First-principles data

According to ωB97M-V//ωB97X-D3(BJ), gaseous Ru(PF3)5 (name: pentakis(trifluorophosphine)ruthenium) has a change in the cation's energy on relaxing from the neutral's geometry of -1.38 eV.
According to ωB97M-V//ωB97X-D3(BJ), gaseous Mg(NEtMe)2 (name: bis(ethylmethylamido)magnesium) has a change in the cation's energy on relaxing from the neutral's geometry of -0.23 eV.
At the ωB97M-V//ωB97X-D3(BJ) level, gaseous Co(CO)2(NO)(NMe3) (name: dicarbonyl(nitrosyl)(trimethylamine)cobalt) (remark: spin-contaminated) shows a change in the cation's energy on relaxing from the neutral's geometry of -0.57 eV.
At the ωB97M-V//ωB97X-D3(BJ) level, gaseous La(vinyl)3 (name: trivinyllanthanum) shows a change in the cation's energy on relaxing from the neutral's geometry (the cation is rearranged) of -3.93 eV and a change in the anion's energy on relaxing from the neutral's geometry of -0.11 eV.